Simulation summary

Q: What does GGA-PBEsol give for ordered CdSe0.5Te0.5 (R3m) (under -2.4% of biaxial strain in the (0001) plane ({111} on the underlying cubic axes))?
A: The lattice parameter a is 4.343 angstrom.

Q: What does GGA-PBEsol give for boron substituting for carbon in Na2PdC2 (P-3m1) (under -1.2% of biaxial strain in the (0001) plane (on the ordered crystal's own axes), 16.7% B)?
A: The lattice parameter a is 4.405 angstrom, the unit cell dimension c is 5.280 angstrom, the average distance from the dopant site to its nearest neighbor is 1.405 angstrom and the relative change in volume per atom is 1.026 %.

Task: estimate the GGA-PBE result for arsenic substituting for phosphorus in AlP (I-4m2) (under -0.8% of biaxial strain in the (001) plane, 1 in 27).
Answer: lattice parameter a 3.866 angstrom, unit cell dimension c 5.571 angstrom, average distance from the dopant site to its 4 nearest neighbors 2.442 angstrom and relative change in volume per atom 0.280 %

Task: estimate the GGA-PBEsol result for zinc substituting for cadmium in Cs2CdSe2O6 (R-3m) (1 in 4).
Answer: lattice parameter a 5.774 angstrom, unit cell dimension c 20.69 angstrom, average distance from the dopant site to its 6 nearest neighbors 2.175 angstrom and relative change in volume per atom -1.770 %

Task: estimate the GGA-PBE result for Cd5STe4 (Cm).
Answer: lattice parameter a 7.944 angstrom, b lattice parameter 4.586 angstrom and unit cell dimension c 18.90 angstrom

Q: What does GGA-PBEsol give for GeHfO4 (P21/m)?
A: The lattice parameter a is 6.121 angstrom, the b lattice parameter is 3.891 angstrom, the unit cell dimension c is 8.911 angstrom, the crystallographic density D_x is 4.931 g/cm^3, the mean distance to the closest neighbouring atom is 1.829 angstrom and the cell angle beta (conventional cell) is 90.29 degrees.

Q: What does r²SCAN give for scandium substituting for zirconium in ZrReSi (P31m) (1 in 9)?
A: The lattice parameter a is 6.969 angstrom, the unit cell dimension c is 3.420 angstrom, the average distance from the dopant site to its 11 nearest neighbors is 2.865 angstrom and the relative change in volume per atom is -0.142 %.

Q: What does r²SCAN give for tin substituting for arsenic in K2AgAs (Cmcm) (12.5% Sn)?
A: The lattice parameter a is 10.03 angstrom, the b lattice parameter is 7.997 angstrom, the unit cell dimension c is 6.075 angstrom, the average distance from the dopant site to its 2 nearest neighbors is 2.683 angstrom and the relative change in volume per atom is 2.393 %.